Calculated properties

fluorinated β-Ga2O3(010), with 11.6 F per nm², ligand transfer F* + SiCl2(CH3)2 → Cl* + SiFCl(CH3)2, which hands Cl to a top Ga atom (originally bonded to 3 F and 2 O), 1.37 nm² cell by rev-vdW-DF2//r2SCAN+rVV10 (remark: not checked against measurements; the surface is metastable, as it has a lower form) → E(most strongly bound state found) − E(separated reactants) -1.63 eV
LaF<sub>3</sub> surface with (0001) orientation, ligand transfer F* + HI → I* + HF, which hands I to a top La atom (originally bonded to 9 F), 1.33 nm² surface cell by r2SCAN+rVV10 (remark: not checked against measurements) → E(most strongly bound state found) − E(separated reactants) -0.82 eV